According to rev-vdW-DF2//r2SCAN+rVV10, the reaction F(g) → F(surface) on initially unpassivated TiN(100) with fluorine adsorbed to an areal density of 8.4 atoms/nm² (cell area 0.71 nm²) (remark: not checked against measurements) has an integral reaction energy at this coverage, averaged from zero coverage of -5.24 eV.
At the r2SCAN+rVV10 level, the reaction S(g) → S(surface) on bare Cu(110) following sulfur adsorption, 11.2 × 10¹⁴ cm⁻² S added (cell area 0.72 nm²) (remark: this method missed its lab check; a rebuilt layer, which a real surface needn't reach) shows an integral reaction energy at this coverage, averaged from zero coverage of -4.39 eV.
At the rev-vdW-DF2//r2SCAN+rVV10 level, the reaction F(g) → F(surface) on initially unpassivated AlN(10-10) with fluorine adsorbed to an areal density of 4.3 atoms/nm² (cell area 0.93 nm²) (remark: not checked against measurements; a rebuilt layer, which a real surface needn't reach) shows an integral reaction energy at this coverage, averaged from zero coverage of -5.21 eV.
At the r2SCAN+rVV10 level, the reaction O(g) → O(surface) on O-modified Cl:Si0.5Ge0.5(100)-(2×1) (1.6 O adsorbed per nm², initially one Cl per dimer atom) (cell area 1.23 nm²) (remark: this method missed its lab check on metals; a rebuilt layer, which a real surface needn't reach; one random arrangement of the alloy) shows an integral reaction energy at this coverage, averaged from zero coverage of -6.57 eV.